Formula & Space group & Case & Theory & Remark & Carbon-13 contact hyperfine coupling [MHz] & Anisotropic ¹³C HFC A_aniso (A∥ = A_iso + 2A_aniso) [MHz] & net spin within the atom's Voronoi cell [electrons] \\
\hline
3C-SiC & #216 & (P_Si + V_C) complex, 3C polytype, charge 0, spin 1/2, about Cs symmetry, nucleus: C with 4 Si at 1.88 to 1.91 Å, 4.79 Å from the atom with the most spin, mean of 2 alike & PBEsol on HSE06 geometries & another electronic state than HSE06's & 17.1 & 0.88 & 0.013 \\